Relaxed structures from a DFT study of Al on Si's site near the interface of SiO2 on the polar faces of Al0.25Ga0.75N

They can include metastable forms and reference structures, such as a clean host or a free molecule. Learned potentials proposed many of the starting structures, and made any amorphous part.

A periodic cell (Al21Ga59H6N75O73Si32, net moment 1 μB), relaxed in r2SCAN:
266
Lattice="11.4786 0 0 -0.4415 11.4701 0 0.8757 -0.6175 24.9292" pbc="T T T"
N 2.302 8.841 0.443
N 8.483 7.18 0.511
N 4.63 11.066 0.605
N 9.403 4.157 0.691
N 3.291 5.716 0.736
N 0.155 6.448 0.703
N 5.414 7.934 0.702
N 6.24 4.896 0.759
N 10.763 9.566 0.845
N 1.881 0.407 0.863
N 10.378 1.132 0.931
N 7.229 1.906 0.876
N 1.037 3.393 0.852
N 7.789 10.329 0.855
N 4.137 2.701 0.967
Ga 10.291 7.714 1.235
Ga 4.093 9.303 1.227
Ga 3.747 0.852 1.314
Ga 11.156 4.702 1.338
Ga 8.031 5.406 1.264
Ga 1.916 7.034 1.266
Ga 7.216 8.521 1.319
Al 1.06 10.062 1.29
Ga 6.801 0.09 1.365
Ga 9.02 2.393 1.409
Ga 2.786 3.975 1.439
Al 5.018 6.174 1.388
Al 9.493 10.856 1.441
Al 0.598 1.655 1.456
Ga 5.915 3.172 1.51
N 10.282 7.731 3.216
N 4.114 9.236 3.23
N 1.111 9.991 3.205
N 6.785 0.098 3.313
N 3.734 0.863 3.289
N 0.637 1.652 3.321
N 11.179 4.698 3.287
N 8.043 5.457 3.253
N 5.014 6.227 3.288
N 1.979 7.023 3.259
N 7.166 8.494 3.268
N 9.456 10.803 3.315
N 8.985 2.413 3.355
N 5.919 3.214 3.422
N 2.815 4.005 3.372
Ga 1.959 0.337 3.881
Ga 10.336 1.132 3.933
Ga 9.402 4.219 3.928
Al 6.328 4.986 3.928
Al 3.269 5.759 3.912
Ga 0.172 6.491 3.875
Ga 8.524 7.231 3.897
Al 5.432 7.998 3.873
Al 2.391 8.769 3.887
Ga 10.792 9.509 3.867
Ga 7.673 10.283 3.922
Ga 4.582 11.031 3.922
Ga 7.222 1.884 3.975
Ga 4.131 2.662 3.951
Ga 1.038 3.444 3.95
N 1.953 0.354 5.827
N 6.34 4.988 5.824
N 3.246 5.772 5.816
N 5.429 8.041 5.785
N 2.418 8.753 5.815
N 10.791 9.527 5.816
N 10.335 1.126 5.869
N 7.208 1.854 5.911
N 4.129 2.664 5.891
N 1.007 3.458 5.883
N 9.457 4.229 5.877
N 0.199 6.465 5.853
N 8.538 7.26 5.853
N 7.639 10.323 5.88
N 4.614 11.023 5.89
Al 1.941 6.998 6.423
Al 6.782 0.102 6.486
Ga 3.715 0.855 6.481
Ga 0.632 1.637 6.476
Ga 8.998 2.413 6.46
Ga 5.913 3.202 6.493
Ga 2.795 3.974 6.457
Al 11.198 4.713 6.457
Ga 8.095 5.478 6.521
Ga 5.025 6.262 6.506
Ga 10.319 7.758 6.461
Ga 7.191 8.521 6.5
Al 4.156 9.27 6.455
Ga 1.072 10.046 6.459
Ga 9.448 10.795 6.452
N 11.203 4.687 8.344
N 1.948 6.979 8.325
N 6.784 0.124 8.382
N 3.694 0.904 8.436
N 0.672 1.595 8.421
N 9.001 2.403 8.382
N 5.887 3.246 8.449
N 2.83 3.937 8.393
N 10.298 7.79 8.411
N 4.199 9.249 8.369
N 1.088 10.113 8.426
N 9.462 10.786 8.389
N 8.056 5.461 8.477
N 5.081 6.264 8.503
N 7.155 8.498 8.466
Al 4.137 2.694 8.943
Ga 0.139 6.483 8.945
Ga 2.401 8.777 8.919
Ga 10.333 1.119 8.98
Ga 7.231 1.926 9.024
Ga 1.053 3.41 9.038
Ga 9.438 4.184 9.025
Ga 3.293 5.704 9.032
Ga 7.682 10.3 9.005
Ga 4.584 11.061 9.028
Al 1.981 0.388 9.052
Al 6.34 4.97 9.139
Ga 8.537 7.26 9.106
Ga 10.801 9.556 9.081
Al 5.443 8.027 9.154
N 4.109 2.751 10.781
N 10.329 1.138 10.884
N 9.461 4.123 10.941
N 0.175 6.512 10.87
N 2.387 8.706 10.855
N 7.723 10.31 10.921
N 2.021 0.412 11.002
N 7.285 1.936 10.973
N 1.017 3.331 10.985
N 3.225 5.744 11.017
N 8.562 7.264 11.048
N 4.563 11.045 11.012
N 6.34 4.955 11.108
N 5.37 8.1 11.145
N 10.855 9.6 11.082
Al 1.898 6.975 11.193
Ga 6.821 0.134 11.522
Ga 3.837 1.022 11.515
Ga 11.228 4.696 11.527
Al 0.58 1.561 11.565
Al 9.047 2.385 11.566
Ga 5.849 3.101 11.574
Ga 1.209 10.074 11.572
Ga 9.46 10.852 11.551
Ga 2.775 3.916 11.653
Ga 8.185 5.434 11.666
Ga 10.355 7.763 11.749
Ga 7.243 8.562 11.687
Al 3.974 9.36 11.657
Ga 4.99 6.242 11.808
O 5.121 1.966 13.008
O 2.743 9.778 13.093
O 11.751 0.987 13.186
H 2.818 3.823 13.174
O 6.988 -0.05 13.289
O 9.337 2.148 13.257
O 11.439 5.175 13.262
H 10.555 7.875 13.264
O 8.754 5.287 13.375
O 7.571 8.929 13.453
O 4.961 6.097 13.633
O 9.133 11.054 13.727
Si 10.334 1.104 13.967
Si 7.548 10.425 14.038
Si 10.141 5.262 14.203
Si 5.249 2.277 14.619
O 6.429 3.42 14.736
O 3.231 7.73 14.678
Si 3.042 9.328 14.677
O 4.467 10.033 14.904
Si 4.127 6.396 14.985
O 3.761 2.726 15.062
O 10.206 4.008 15.207
O 10.147 6.564 15.198
O 3.019 5.236 15.281
O 10.66 1.472 15.504
O 5.642 1.027 15.553
O 6.979 10.501 15.559
O 1.198 3.241 15.694
Si 2.743 3.73 15.82
O 1.907 9.727 15.751
O 7.8 5.604 15.866
Si 5.428 10.928 15.851
Si 11.111 2.967 16.019
Si 7.158 4.092 16.04
O 5.061 6.623 16.326
Si 8.979 6.688 16.299
O 8.677 8.29 16.508
O 10.93 9.732 16.596
O 8.169 3.027 16.722
O 5.947 4.293 17.095
Si 0.995 9.518 17.098
Si 9.506 9.426 17.337
O 4.951 10.578 17.345
O 3.112 3.658 17.367
O 10.653 3.099 17.575
Si 5.586 5.775 17.646
O 8.633 10.767 17.622
O 9.47 6.208 17.767
O 1.169 8.072 17.81
Si 9.095 2.996 18.067
O 1.42 10.662 18.191
O 6.914 6.296 18.466
Si 3.151 4.54 18.714
O 4.385 5.609 18.693
O 9.932 8.936 18.826
Si 5.431 -0.444 18.899
O 8.936 1.615 18.869
O 1.803 5.356 18.89
Si 8.414 5.799 18.935
Si 8.519 0.069 18.957
O 4.494 0.861 19.114
O 8.575 4.184 19.053
O 6.942 -0.006 19.171
Al 1.328 6.978 19.207
Si 1.711 -0.355 19.755
O 3.48 3.408 19.809
O 4.562 9.726 19.789
O 2.721 7.818 19.906
O 2.119 1.188 20.012
Si 3.617 1.838 20.086
Si 9.981 9.826 20.193
O 11.244 10.827 20.236
O 8.829 6.503 20.32
O 11.512 6.817 20.346
O 8.705 10.805 20.257
Si 3.346 9.099 20.662
O 2.225 10.257 20.735
Si 10.146 7.099 21.082
O 9.978 8.704 21.331
O 4.378 1.874 21.506
O 5.776 -0.283 22.119
O 3.647 8.59 22.187
Si 5.269 1.153 22.61
O 10.066 6.449 22.604
O 6.106 8.633 23.179
O 5.336 4.152 23.265
O 11.481 4.268 23.288
O 1.554 7.321 23.252
O 6.478 1.922 23.377
O 10.201 1.906 23.394
O 8.777 4.092 23.392
O 2.743 4.696 23.361
O 7.378 6.241 23.421
O 1.556 0.868 23.496
O 4.672 6.591 23.549
Si 2.718 8.371 23.532
O 8.214 -0.562 23.572
O 8.69 8.327 23.598
O 2.076 9.875 23.623
O 10.348 10.333 23.627
Ga 6.032 10.373 23.557
Ga 7.02 3.711 23.737
Ga 1.178 5.577 23.664
Si 8.932 6.742 23.706
O 4.143 0.685 23.759
Si 10.208 3.455 23.8
Ga 11.289 0.582 23.876
Si 4.195 5.06 23.863
Si 6.136 7.23 23.856
Si 2.737 -0.049 24.032
Si 8.871 9.854 24.009
H 8.065 1.262 24.78
H 1.947 2.774 24.755
H 11.582 9.038 24.752
H 5.097 2.131 24.883

A periodic cell (Al21Ga59H6N75O73Si32, charge +1), relaxed in r2SCAN:
266
Lattice="11.4786 0 0 -0.4415 11.4701 0 0.8757 -0.6175 24.9292" pbc="T T T"
N 2.243 8.834 0.418
N 8.409 7.187 0.522
N 4.555 11.057 0.645
N 9.335 4.154 0.664
N 6.18 4.869 0.738
N 3.231 5.698 0.721
N 0.093 6.446 0.664
N 5.342 7.917 0.693
N 0.974 3.382 0.839
N 10.694 9.56 0.816
N 7.702 10.333 0.81
N 1.801 0.389 0.857
N 10.307 1.125 0.915
N 7.164 1.891 0.864
N 4.074 2.685 0.972
Ga 1.854 7.018 1.249
Ga 10.23 7.707 1.227
Ga 4.018 9.269 1.249
Ga 3.659 0.849 1.346
Ga 11.092 4.698 1.316
Ga 7.967 5.396 1.262
Ga 7.143 8.521 1.324
Al 0.99 10.042 1.291
Ga 6.745 0.092 1.405
Ga 8.955 2.394 1.4
Ga 2.718 3.965 1.445
Al 4.958 6.151 1.382
Al 9.418 10.848 1.418
Al 0.521 1.65 1.457
Ga 5.853 3.158 1.518
N 7.984 5.45 3.238
N 1.925 7.017 3.236
N 10.227 7.725 3.199
N 4.055 9.227 3.228
N 1.053 9.982 3.194
N 6.726 0.094 3.323
N 3.671 0.855 3.295
N 0.577 1.646 3.314
N 8.926 2.411 3.338
N 11.123 4.695 3.262
N 4.96 6.217 3.276
N 7.105 8.493 3.258
N 9.391 10.794 3.289
N 5.862 3.207 3.418
N 2.758 4 3.366
Ga 1.893 0.329 3.886
Ga 10.273 1.126 3.921
Ga 0.978 3.442 3.945
Ga 9.35 4.217 3.92
Al 6.273 4.98 3.929
Al 3.214 5.754 3.909
Ga 0.119 6.484 3.866
Ga 8.468 7.225 3.885
Al 5.376 7.986 3.875
Al 2.33 8.759 3.886
Ga 10.73 9.504 3.858
Ga 7.618 10.275 3.926
Ga 4.521 11.023 3.933
Ga 7.169 1.886 3.981
Ga 4.073 2.661 3.958
N 1.902 0.351 5.824
N 10.283 1.128 5.849
N 6.292 4.985 5.818
N 3.199 5.771 5.807
N 0.156 6.464 5.835
N 8.488 7.256 5.832
N 5.379 8.036 5.778
N 2.37 8.75 5.804
N 10.741 9.526 5.8
N 7.161 1.855 5.906
N 4.082 2.664 5.887
N 0.961 3.461 5.871
N 9.412 4.229 5.861
N 7.589 10.32 5.868
N 4.564 11.019 5.886
Al 1.896 6.997 6.421
Ga 10.27 7.751 6.441
Ga 9.397 10.799 6.436
Al 6.736 0.102 6.48
Ga 3.669 0.857 6.478
Ga 0.58 1.641 6.462
Ga 8.953 2.417 6.456
Ga 5.867 3.202 6.498
Ga 2.749 3.975 6.458
Al 11.151 4.714 6.451
Ga 8.05 5.475 6.515
Ga 4.979 6.258 6.51
Ga 7.145 8.516 6.492
Al 4.108 9.265 6.454
Ga 1.024 10.04 6.453
N 11.166 4.695 8.332
N 1.914 6.986 8.32
N 6.745 0.129 8.365
N 3.658 0.911 8.427
N 0.63 1.608 8.4
N 8.965 2.411 8.37
N 5.85 3.246 8.448
N 2.799 3.943 8.391
N 10.255 7.782 8.38
N 7.12 8.499 8.449
N 4.158 9.248 8.365
N 1.046 10.11 8.423
N 9.414 10.798 8.363
N 8.02 5.459 8.463
N 5.044 6.262 8.5
Ga 0.104 6.49 8.938
Ga 2.369 8.774 8.926
Al 1.939 0.403 9.008
Ga 10.294 1.128 8.966
Ga 7.199 1.926 9.02
Al 4.104 2.7 8.951
Ga 1.018 3.424 9.028
Ga 9.404 4.19 9.027
Ga 3.256 5.71 9.04
Ga 10.732 9.55 9.029
Ga 7.639 10.303 8.99
Ga 4.553 11.063 9.014
Al 6.311 4.97 9.14
Ga 8.499 7.254 9.093
Al 5.414 8.027 9.147
N 4.086 2.745 10.796
N 10.31 1.15 10.868
N 9.439 4.133 10.942
N 0.147 6.529 10.853
N 2.353 8.728 10.89
N 7.686 10.318 10.899
N 1.978 0.421 10.956
N 7.271 1.936 10.96
N 1.002 3.353 10.968
N 3.196 5.758 11.024
N 8.536 7.261 11.027
N 10.775 9.593 11.016
N 4.545 11.051 10.986
N 6.326 4.954 11.102
N 5.359 8.101 11.123
Al 1.862 6.984 11.225
Ga 1.1 10.086 11.377
Ga 6.794 0.143 11.521
Ga 3.8 1 11.459
Al 0.557 1.593 11.534
Ga 11.207 4.712 11.518
Ga 9.42 10.869 11.519
Al 9.027 2.393 11.554
Ga 5.839 3.103 11.581
Ga 2.752 3.922 11.668
Ga 8.175 5.439 11.683
Ga 10.313 7.762 11.734
Ga 7.23 8.563 11.665
Al 3.986 9.365 11.676
Ga 4.981 6.246 11.785
O 5.217 1.996 13.027
O 11.774 1.074 13.17
O 9.313 2.156 13.249
H 2.81 3.815 13.186
O 11.476 5.222 13.24
H 10.551 7.907 13.242
O 3.053 9.733 13.177
O 6.991 -0.115 13.28
O 8.789 5.383 13.386
O 7.653 8.914 13.42
O 4.993 6.104 13.606
O 9.191 11.071 13.637
Si 10.352 1.141 13.937
Si 7.634 10.413 13.986
Si 10.182 5.294 14.19
Si 5.35 2.256 14.638
Si 3.256 9.287 14.735
O 6.522 3.403 14.811
O 3.283 7.683 14.808
Si 4.214 6.362 14.992
O 3.854 2.67 15.095
O 10.253 3.992 15.141
O 4.69 9.884 15.122
O 3.132 5.188 15.315
O 10.248 6.545 15.258
O 5.741 0.98 15.547
O 10.684 1.48 15.487
O 7.206 10.547 15.543
O 1.27 3.223 15.639
Si 2.82 3.679 15.812
O 2.072 9.769 15.752
Si 5.654 10.916 15.888
Si 11.177 2.979 15.965
O 7.922 5.567 15.966
Si 7.253 4.057 16.115
O 5.218 6.585 16.28
Si 9.089 6.676 16.363
O 8.822 8.291 16.575
O 11.075 9.753 16.606
O 8.26 2.986 16.8
Si 1.149 9.627 17.067
O 6.038 4.266 17.171
O 3.142 3.604 17.376
Si 9.662 9.43 17.381
O 5.359 10.618 17.44
O 10.774 3.188 17.531
Si 5.668 5.776 17.633
O 8.78 10.752 17.713
O 1.326 8.089 17.809
O 9.569 6.24 17.858
Si 9.251 3.023 18.097
O 1.604 10.683 18.201
O 6.973 6.295 18.488
O 4.395 5.687 18.61
Si 3.243 4.539 18.676
O 10.188 8.942 18.85
Si 5.748 -0.337 18.943
O 9.247 1.643 18.921
O 1.86 5.272 18.935
Si 8.46 5.801 18.977
Si 8.787 0.115 19.054
O 4.723 0.917 19.078
O 8.687 4.193 19.09
Al 1.121 6.748 19.227
O 1.995 8.27 19.178
O 7.214 0.144 19.368
Si 1.969 -0.34 19.769
O 2.249 1.258 19.828
O 3.708 3.463 19.785
O 4.9 9.85 19.902
Si 3.747 1.88 19.968
Si 10.255 9.785 20.247
O 9.033 10.835 20.317
O 8.769 6.534 20.381
O 11.421 6.515 20.416
O 11.589 10.683 20.369
O 2.632 10.574 20.834
Si 10.116 7.021 21.151
Si 4.019 9.899 21.246
O 10.158 8.632 21.354
O 4.383 1.807 21.452
O 5.419 -0.497 22.213
O 3.688 8.637 22.205
Si 5.13 1.135 22.647
O 10.024 6.405 22.675
O 1.581 7.286 23.168
O 6.054 8.611 23.187
O 6.441 1.748 23.318
O 5.25 3.992 23.316
O 8.693 4.031 23.344
O 11.424 4.241 23.266
O 2.69 4.65 23.344
O 10.116 1.89 23.37
O 7.333 6.222 23.427
O 1.468 0.86 23.477
O 4.657 6.504 23.49
O 8.639 8.326 23.54
Si 2.689 8.373 23.506
O 7.664 10.878 23.473
Ga 1.131 5.557 23.633
O 2.031 9.878 23.575
O 10.255 10.347 23.586
Ga 6.967 3.63 23.736
Si 8.868 6.749 23.732
Ga 5.973 10.309 23.711
O 4.016 0.736 23.776
Si 10.141 3.439 23.773
Ga 11.207 0.584 23.868
Si 4.143 4.995 23.856
Si 6.08 7.191 23.852
Si 2.628 -0.055 24.043
Si 8.787 9.854 23.964
H 1.89 2.764 24.743
H 11.517 9.026 24.724
H 8.006 1.235 24.769
H 5.005 2.128 24.891

A periodic cell (Al21Ga59H6N75O73Si32, charge +1), relaxed in r2SCAN:
266
Lattice="11.4786 0 0 -0.4415 11.4701 0 0.8757 -0.6175 24.9292" pbc="T T T"
N 2.275 8.84 0.433
N 8.452 7.188 0.492
N 4.582 11.067 0.64
N 9.369 4.158 0.666
N 6.216 4.878 0.742
N 3.265 5.709 0.721
N 0.129 6.451 0.669
N 5.379 7.925 0.685
N 1.004 3.39 0.84
N 10.722 9.567 0.818
N 7.732 10.335 0.8
N 1.834 0.412 0.864
N 10.334 1.131 0.916
N 7.195 1.896 0.865
N 4.105 2.694 0.975
Ga 10.264 7.712 1.221
Ga 4.053 9.276 1.247
Ga 11.124 4.705 1.32
Ga 8.004 5.406 1.256
Ga 1.886 7.024 1.257
Ga 7.183 8.519 1.308
Al 1.018 10.057 1.286
Ga 6.776 0.094 1.401
Ga 3.689 0.859 1.351
Ga 8.985 2.4 1.404
Ga 2.748 3.974 1.442
Al 4.991 6.161 1.38
Al 9.445 10.852 1.417
Al 0.548 1.661 1.463
Ga 5.885 3.164 1.518
N 8.013 5.452 3.234
N 1.951 7.017 3.24
N 10.254 7.725 3.195
N 7.135 8.491 3.246
N 4.083 9.228 3.225
N 1.079 9.986 3.192
N 6.753 0.092 3.32
N 3.698 0.856 3.297
N 0.6 1.648 3.317
N 8.952 2.411 3.34
N 11.149 4.696 3.265
N 4.987 6.218 3.273
N 9.416 10.795 3.288
N 5.889 3.207 3.418
N 2.784 4.001 3.365
Ga 1.917 0.33 3.886
Ga 10.298 1.125 3.925
Ga 1.004 3.443 3.947
Ga 9.376 4.217 3.92
Al 6.301 4.98 3.926
Al 3.241 5.753 3.909
Ga 0.143 6.485 3.867
Ga 8.496 7.226 3.883
Al 5.405 7.987 3.869
Al 2.356 8.761 3.883
Ga 10.757 9.504 3.855
Ga 7.645 10.272 3.923
Ga 4.548 11.022 3.932
Ga 7.195 1.884 3.98
Ga 4.099 2.662 3.957
N 1.923 0.346 5.823
N 6.315 4.979 5.814
N 3.221 5.765 5.806
N 0.176 6.458 5.836
N 8.512 7.252 5.831
N 5.404 8.032 5.772
N 2.391 8.745 5.802
N 10.762 9.52 5.799
N 10.305 1.12 5.852
N 7.183 1.848 5.904
N 4.103 2.658 5.885
N 0.982 3.454 5.873
N 9.434 4.222 5.861
N 7.612 10.313 5.866
N 4.586 11.014 5.884
Al 1.917 6.99 6.418
Ga 10.293 7.747 6.445
Al 4.13 9.258 6.45
Ga 9.42 10.79 6.44
Al 6.758 0.094 6.478
Ga 3.687 0.851 6.477
Ga 0.6 1.634 6.466
Ga 8.974 2.409 6.457
Ga 5.888 3.194 6.493
Ga 2.769 3.969 6.458
Al 11.173 4.707 6.453
Ga 8.073 5.469 6.51
Ga 5.001 6.252 6.504
Ga 7.167 8.509 6.492
Ga 1.044 10.035 6.452
N 11.183 4.682 8.335
N 1.93 6.972 8.316
N 6.764 0.115 8.364
N 3.671 0.898 8.425
N 0.644 1.594 8.404
N 8.981 2.399 8.371
N 5.865 3.232 8.442
N 2.812 3.929 8.39
N 10.275 7.774 8.386
N 7.137 8.486 8.45
N 4.177 9.234 8.359
N 1.063 10.1 8.42
N 9.433 10.783 8.369
N 8.04 5.449 8.456
N 5.061 6.25 8.492
Al 4.118 2.687 8.946
Ga 0.122 6.477 8.94
Ga 2.384 8.763 8.917
Al 1.952 0.387 9.017
Ga 10.308 1.114 8.971
Ga 7.214 1.913 9.018
Ga 1.032 3.407 9.034
Ga 9.419 4.177 9.025
Ga 3.273 5.696 9.033
Ga 10.756 9.54 9.043
Ga 7.657 10.29 8.992
Ga 4.567 11.05 9.005
Al 6.329 4.956 9.126
Ga 8.518 7.242 9.093
Al 5.429 8.011 9.143
N 4.095 2.731 10.79
N 10.314 1.132 10.874
N 9.446 4.116 10.94
N 0.165 6.508 10.859
N 2.369 8.706 10.87
N 7.7 10.298 10.904
N 1.987 0.405 10.969
N 7.278 1.916 10.961
N 1.006 3.328 10.977
N 3.212 5.735 11.016
N 8.553 7.242 11.028
N 10.802 9.581 11.036
N 4.553 11.035 10.973
N 6.343 4.934 11.074
N 5.367 8.078 11.124
Al 1.884 6.966 11.211
Ga 1.138 10.066 11.426
Ga 6.8 0.123 11.512
Ga 3.811 0.986 11.455
Ga 11.213 4.692 11.518
Ga 9.431 10.848 11.528
Al 0.558 1.566 11.553
Al 9.032 2.377 11.556
Ga 5.848 3.093 11.571
Ga 2.761 3.903 11.664
Ga 8.176 5.419 11.675
Ga 10.332 7.746 11.736
Ga 7.24 8.539 11.662
Al 3.993 9.349 11.656
Ga 4.999 6.211 11.772
O 5.218 2.002 13.021
O 2.996 9.749 13.126
O 11.738 1.014 13.179
H 2.799 3.803 13.183
O 11.424 5.191 13.248
H 10.556 7.881 13.246
O 6.917 -0.182 13.272
O 9.304 2.141 13.254
O 8.726 5.33 13.399
O 7.631 8.873 13.425
O 5.052 5.927 13.578
O 9.122 11.055 13.678
Si 10.319 1.109 13.953
Si 7.564 10.369 13.998
Si 10.126 5.267 14.189
Si 5.321 2.256 14.632
O 3.397 7.626 14.59
Si 3.14 9.212 14.67
O 6.484 3.404 14.843
Si 4.254 6.289 14.929
O 3.815 2.647 15.078
O 10.219 3.994 15.18
O 10.18 6.545 15.232
O 4.447 9.943 15.232
O 3.13 5.171 15.311
O 5.727 0.982 15.526
O 10.658 1.474 15.497
O 7.062 10.447 15.538
O 1.8 9.42 15.563
O 1.242 3.23 15.669
Si 2.805 3.664 15.819
Si 5.537 10.911 15.905
Si 11.15 2.967 15.978
O 7.935 5.505 16.05
Si 7.214 4.016 16.16
O 5.235 6.549 16.231
Si 9.079 6.642 16.386
O 10.89 9.752 16.541
O 8.709 8.211 16.667
O 8.211 2.926 16.829
Si 0.857 9.028 16.829
O 6.004 4.245 17.219
O 0.661 7.489 17.239
O 3.159 3.585 17.379
Si 9.531 9.43 17.387
O 5.3 10.713 17.48
O 10.735 3.179 17.55
Si 5.623 5.77 17.623
O 8.61 10.724 17.735
O 9.665 6.181 17.893
Si 9.211 2.983 18.113
O 1.589 9.481 18.267
O 1.873 10.919 18.382
O 4.303 5.744 18.548
O 6.962 6.281 18.465
Si 3.119 4.612 18.623
Al 0.401 6.406 18.558
O 1.685 5.289 18.699
O 10.11 8.975 18.844
O 9.206 1.614 18.944
Si 5.644 -0.227 18.97
Si 8.435 5.785 18.987
Si 8.69 0.1 19.091
O 4.668 1.069 19.111
O 8.664 4.18 19.093
O 7.125 0.181 19.449
O 3.577 3.615 19.826
O 4.733 9.956 19.899
Si 1.963 -0.188 19.96
O 2.221 1.403 20.019
Si 3.726 2.04 20.037
O 11.34 6.563 20.183
Si 10.234 9.815 20.235
O 8.981 10.829 20.334
O 8.725 6.561 20.365
O 11.547 10.75 20.358
Si 10.121 7.042 21.076
O 2.563 10.686 21.066
O 10.196 8.645 21.33
Si 3.982 9.984 21.314
O 4.462 1.95 21.477
O 5.458 -0.436 22.214
O 3.716 8.697 22.254
O 10.055 6.411 22.599
Si 5.161 1.195 22.658
O 1.611 7.296 23.183
O 6.101 8.632 23.184
O 5.298 4.028 23.314
O 8.735 4.062 23.348
O 11.457 4.261 23.269
O 2.731 4.655 23.346
O 6.476 1.778 23.352
O 10.146 1.907 23.364
O 7.368 6.239 23.408
O 8.142 -0.582 23.469
O 1.486 0.87 23.475
O 4.687 6.53 23.49
O 8.694 8.33 23.522
Si 2.708 8.386 23.536
Ga 1.176 5.564 23.639
O 2.025 9.878 23.639
O 10.287 10.359 23.577
Ga 7.008 3.657 23.746
Si 8.917 6.748 23.691
Ga 6.006 10.333 23.705
O 4.027 0.764 23.757
Si 10.178 3.454 23.776
Si 6.118 7.209 23.843
Ga 11.226 0.596 23.872
Si 4.181 5.017 23.855
Si 2.648 -0.039 24.049
Si 8.82 9.858 23.954
H 1.917 2.771 24.744
H 11.546 9.037 24.725
H 8.036 1.243 24.77
H 5.043 2.136 24.894
